First-principles data

r2SCAN meta-GGA run on IrO₆PoRb(11-20) surface [P312, no. 149], film thickness 5.5 Å (remark: doubtful) finished: calculated VBM–CBM gap = 0.24 eV
DFT-LDA run on AsB₅N₃P [Imm2, no. 44] finished: calculated max. energy gap near EF = 0.467 eV, calculated E_LUMO − E_HOMO = 0.467 eV
GGA-PBEsol run on Al₆Co₃Cu₂Ir₃ [Pm, no. 6] finished: total magnetic moment per atom = 0.19 Bohr magnetons per atom
PET-OMAD-S (machine-learned potential) run on Ca₂Pt₃RhSn₄ [P-4m2, no. 115], neutral Pt-site vacancy (VPt) (4-fold site), 30-atom simulation cell, with respect to the elemental phases finished: E_f = 0.88 eV
optPBE-vdW run on TaMoSe4 [Pm], sheet, 3 layers finished: mean density of states in a window of roughly ±0.2 eV centred on EF = 0.562 states/eV per atom
GGA-PBEsol run on CdMgSe₃Zn(10-10) surface [P6₃mc, no. 186], film thickness 10.8 Å finished: conduction band minimum below the vacuum level = 4.15 eV
PET-MAD-S 1.6 (machine-learned potential) run on Ge₂NbSc₂Ti [P-4m2, no. 115], Ta atom occupying a Sc lattice site (TaSc), 1 out of 8 finished: substitution energy = 1.21 eV
PET-OMat-S (machine-learned potential) run on MnTaTi(110) surface [I4mm, no. 107], film thickness 10.7 Å finished: surface energy per unit area = 2.21 J m-2
r2SCAN meta-GGA run on La8Ge3Se5 [R-3m], neutral Se vacancy (site 3 of 3), 32-atom cell, from the pure elements finished: E_f = 5.13 eV
GGA-PBEsol run on Pd₂Pt₈Rh(001) surface [C2/m, no. 12], film thickness 17.8 Å finished: work function φ = 5.14 eV
HSE06 hybrid DFT run on IrSn [P-3m1], Ni substituting for Sn, 1 in 18 (remark: doubtful) finished: substitution energy = 3.14 eV
r2SCAN meta-GGA run on Al₂Fe₃(010) surface [Fdd2, no. 43], film thickness 6.1 Å (remark: doubtful: it includes the strain energy of another functional's geometry) finished: surface energy per unit area = 2.11 J m-2
DFT-LDA run on AlGeSc(100) surface [P4/nmm, no. 129], film thickness 3.9 Å finished: work function φ = 4.05 eV
GGA-PBEsol run on InY₂Zn(110) surface [P4/mmm, no. 123], film thickness 12.7 Å finished: work function φ = 3.70 eV
TASK run on AgGaP₂S₆ [C2, no. 5], two-dimensional structure, 2 layers thick finished: conduction band minimum below the vacuum level = 3.89 eV
GGA-PBEsol run on Al₂Mn₂V₃(10-11) surface [R-3m, no. 166], film thickness 3.5 Å finished: work function φ = 4.11 eV
HSE06 hybrid DFT run on HKNaP(11-20) surface [P3m1, no. 156], film thickness 14.9 Å finished: VBM depth below vacuum = 3.21 eV
N12 run on CF₂Y₂, (11-20)-oriented slab, approximately 7 Å thick, indexed in the ordered unit cell, with Bi on the outermost Y sites finished: conduction band minimum below the vacuum level = 2.53 eV
TPSS run on MoGe5N8 [Pmma], close pair (remark: doubtful: the moment doesn't fit the electron count, so bands are partly filled on this k-mesh) finished: calculated E_LUMO − E_HOMO = 0.000 eV
WC run on BaCoSe2O8 [C2/m] finished: total magnetic moment per atom = 0.25 Bohr magnetons per atom
GGA-PBEsol run on AgAl₂Zr₂(100) surface [P4/mbm, no. 127], film thickness 13.2 Å finished: mean density of states in a window of roughly ±0.2 eV centred on EF = 0.677 states/eV per atom
r²SCAN+rVV10 run on CoI₃ [C2/m, no. 12], neutral H at an interstitial site (Hᵢ), periodic cell with 32 atoms finished: total spin magnetic moment of the cell = 1 μB, largest on-site spin moment = 0.904 μB
rMS-RPBEl run on C₃Ta₂TiV₃ [P3m1, no. 156], W atom occupying a vanadium lattice site (W_V) (site 1 of 3), 1 out of 12 finished: mean density of states in a window of roughly ±0.4 eV centred on EF = 0.564 states/eV per atom
r2SCAN meta-GGA run on Si₂TaZr₂ [P4/mbm, no. 127] finished: mean density of states in a window of roughly ±0.4 eV centred on EF = 0.437 states/eV per atom, GH = 115.7 GPa, polycrystalline Young's modulus (Hill) = 281.3 GPa, elastic stiffness coefficient c11 = 336.6 GPa, elastic stiffness coefficient c12 = 85.41 GPa, elastic stiffness coefficient c13 = 102.5 GPa